Computed values

1. cubic NaLiO in F-43m, no. 216: LDA (remark: doubtful: the cell and its end members may not have kept one structure) energy of mixing from Na2O and Li2O in the Fm-3m structure 151.1 meV/atom